Relaxed structures from a DFT study of Al on Ge's site next to a vacancy of O in GeO2 (P3121)

They can include metastable forms, forms that only their symmetry keeps from distorting, and reference structures, such as a clean host or a free molecule. Many lattices were held, and may come from another functional. Learned potentials proposed many of the starting structures, and made any amorphous part.

A supercell with the defect (1 Al, 41 Ge and 83 O atoms, charge +1), relaxed in r2SCAN:
125
Lattice="-2.4936 4.3191 -11.3491 12.4682 -4.3191 0 -9.9746 -8.6383 0" pbc="T T T"
Ge -3.691 -6.282 -11.278
Ge -3.619 2.4 -11.275
O -9.239 -4.682 -10.9
O 0.763 -4.639 -10.857
O 3.185 -0.389 -10.915
O -4.424 -4.761 -10.808
O -1.742 -0.352 -10.849
O -6.712 -0.294 -10.847
O 8.256 -0.348 -10.782
O 1.209 -7.256 -9.987
O -1.345 -3.019 -10.039
O -6.292 -2.866 -9.963
O -3.802 -7.307 -9.86
O 3.729 -2.937 -9.93
O 1.229 1.383 -9.913
O -3.689 1.374 -9.849
Ge 2.16 -0.086 -9.553
Ge -0.281 -4.302 -9.485
Ge -10.205 -4.228 -9.505
Ge -5.384 -4.257 -9.432
Ge 4.777 -4.251 -9.433
Ge -2.664 0.028 -9.407
Ge 7.256 0.039 -9.386
O -1.267 -5.653 -8.99
O -6.637 -5.436 -9.021
O 1.141 -1.378 -8.998
O -1.226 3.068 -8.962
O 3.72 -5.56 -8.944
O -3.715 -1.275 -8.913
O 6.262 -1.32 -8.911
O -9.157 -3.889 -8.134
O -4.334 -3.934 -8.07
O 0.717 -3.945 -8.077
O -1.503 0.401 -8.113
O 3.071 0.499 -8.141
O -1.776 -8.181 -7.97
O 5.801 -3.92 -8.048
Ge -7.279 -6.474 -7.807
Ge 3.917 -6.651 -7.588
Ge -3.625 -2.408 -7.57
Ge 1.379 -2.41 -7.582
Ge -0.969 1.989 -7.623
Ge -1.079 -6.628 -7.533
Ge 6.456 -2.38 -7.527
O 0.616 -6.936 -7.126
O -9.162 -6.624 -7.121
O -6.904 -2.623 -7.087
O -1.952 -2.645 -7.108
O 3.055 -2.584 -7.114
O 8.128 -2.623 -7.053
O 0.729 -10.461 -6.151
O 3.088 -6.059 -6.159
O -6.931 -5.969 -6.159
O -1.769 -5.856 -6.168
O -4.421 -1.718 -6.169
O 0.543 -1.714 -6.205
O 5.57 -1.716 -6.16
Ge 1.413 -6.28 -5.713
Ge 6.388 -6.287 -5.674
Ge -1.118 -1.978 -5.717
Ge 3.9 -1.957 -5.699
Ge 9.008 -2.01 -5.66
Ge -8.521 -6.146 -5.408
O 0.871 -4.702 -5.157
O 5.752 -4.732 -5.185
O -1.698 -0.433 -5.153
O 3.225 -0.42 -5.19
O -1.547 -9.099 -5.122
O 3.214 -8.961 -5.022
O -3.956 -4.635 -4.873
Al -2.776 -5.879 -4.796
O -8.82 -7.411 -4.272
O -3.517 -7.333 -4.259
O 1.129 -7.301 -4.303
O -6.285 -3.05 -4.313
O -1.278 -3.064 -4.34
O 8.755 -3.073 -4.289
O 3.707 -3.027 -4.319
Ge -2.649 -8.738 -3.794
Ge 4.733 -4.352 -3.81
Ge 9.765 -4.393 -3.757
Ge -0.196 -4.327 -3.834
Ge 2.246 -0.081 -3.781
Ge 2.127 -8.585 -3.674
Ge -5.201 -4.301 -3.735
O -1.384 -5.652 -3.422
O 3.687 -5.662 -3.298
O -6.296 -5.637 -3.333
O -3.722 -1.406 -3.271
O 1.202 -1.393 -3.287
O 6.268 -1.404 -3.309
O 1.127 -9.947 -3.24
O -6.749 -8.265 -2.403
O -1.648 -8.337 -2.374
O 0.649 -3.971 -2.352
O 5.713 -3.985 -2.399
O 10.729 -3.958 -2.353
O 3.127 -8.208 -2.293
O -4.393 -3.904 -2.209
Ge -6.133 -6.69 -1.933
Ge -1.168 -6.73 -1.931
Ge 3.846 -6.667 -1.869
Ge 1.316 -2.418 -1.863
Ge 6.357 -2.439 -1.896
Ge 1.292 -11.011 -1.842
Ge -3.629 -2.384 -1.815
O 0.518 -6.793 -1.488
O 2.974 -11.195 -1.391
O 5.495 -6.966 -1.375
O -4.475 -6.896 -1.411
O 2.97 -2.69 -1.359
O 7.987 -2.692 -1.319
O -1.982 -2.643 -1.279
O -4.498 -10.361 -0.554
O -1.997 -5.967 -0.599
O 0.451 -10.321 -0.463
O -6.961 -6.003 -0.545
O 3.009 -5.95 -0.501
O 8.002 -5.919 -0.487
O 0.516 -1.683 -0.494
Ge 3.848 -10.514 -0.034
Ge 6.359 -6.264 -0.021
Ge -3.652 -6.175 -0.041
Ge 1.344 -6.225 -0.034
Ge 3.829 -1.93 -0.034
